{"formula": "rhombohedral C21H21ClSn", "sg": "R3", "xc": "r2SCAN+rVV10", "NN C–H separation [Å]": 1.08, "minimum C–C interatomic distance [Å]": 1.39, "NN Sn–C separation [Å]": 2.16, "NN Sn–Cl separation [Å]": 2.43}
{"formula": "monoclinic Li4ZnTeO6", "sg": "C2", "xc": "DFT-r2SCAN", "NN Te–O separation [Å]": 1.93, "NN Li–O separation [Å]": 2.08, "NN Zn–O separation [Å]": 2.08}
{"formula": "Rh3PdZn4", "sg": "I4/mmm", "xc": "DFT-r2SCAN", "NN Rh–Zn separation [Å]": 2.58, "NN Pd–Zn separation [Å]": 2.60}
{"formula": "trigonal Li3CeAs2", "sg": "P-3m1", "xc": "DFT-r2SCAN", "NN Li–As separation [Å]": 2.59, "minimum Li–Li interatomic distance [Å]": 2.68, "NN Ce–As separation [Å]": 3.08}
{"formula": "rhombohedral Ta2Mn3Os", "sg": "R-3m", "xc": "DFT-r2SCAN", "NN Mn–Os separation [Å]": 2.47, "NN Ta–Mn separation [Å]": 2.91}
{"formula": "cubic Co5FeS8", "sg": "F-43m", "xc": "DFT-r2SCAN", "NN Co–S separation [Å]": 2.25, "NN Fe–S separation [Å]": 2.26}
{"formula": "orthorhombic Y3PtO", "sg": "Cmcm", "xc": "DFT-r2SCAN", "NN Y–O separation [Å]": 2.46, "NN Y–Pt separation [Å]": 2.88}
{"formula": "CuZrF6", "sg": "I4/mmm", "xc": "r2SCAN+U", "NN Cu–F separation [Å]": 1.89, "NN Zr–F separation [Å]": 2.00}
{"formula": "CsErCuSe3", "sg": "Cmcm", "xc": "r2SCAN+rVV10", "NN Cu–Se separation [Å]": 2.41, "NN Er–Se separation [Å]": 2.79, "NN Cs–Se separation [Å]": 3.60}
{"formula": "monoclinic Rb3K2IrO6", "sg": "C2/m", "xc": "DFT-r2SCAN", "NN Ir–O separation [Å]": 1.92, "NN K–O separation [Å]": 2.68, "NN Rb–O separation [Å]": 2.70}
{"formula": "tetragonal Cr3Pd12Au", "sg": "P4/mmm", "xc": "DFT-r2SCAN", "NN Cr–Pd separation [Å]": 2.72, "minimum Pd–Pd interatomic distance [Å]": 2.74, "NN Pd–Au separation [Å]": 2.76}
{"formula": "rhombohedral MnIn2TiO6", "sg": "R3", "xc": "r2SCAN+U", "NN Ti–O separation [Å]": 1.92, "NN Mn–O separation [Å]": 2.08, "NN In–O separation [Å]": 2.10}